Computed values

At the RPBE-D3//r2SCAN+rVV10 level, MeSH adsorbed on α-quartz SiO2(0001) with 9.7 geminal silanols per nm² (coverage 0.70 per nm², intact) (remark: the same calculation in r2SCAN+rVV10 missed its lab check) shows a binding energy to the surface (negative if bound) of -0.32 eV.
According to ωB97M-V//r2SCAN+rVV10, iPrOH adsorbed on amorphous Al2O3 with 7.2 OH per nm² (undissociated, 0.90 molecules/nm²) (remark: not checked against measurements; one small patch, and a learned potential made the glass; the surface is metastable, as it has a lower form) has a binding energy to the surface (negative if bound) of -1.27 eV.